According to PBEsol, In$_5$As$_2$Sb$_3$ (space group C2/m) has a shortest distance between two atoms of 2.801 Å. According to PBEsol, neutral Al on the Ga site (next to 4 As) in Ga$_2$Al$_3$PAs$_4$ (space group Imm2) (30-atom supercell, elemental reference states) has a formation energy of -0.3 eV.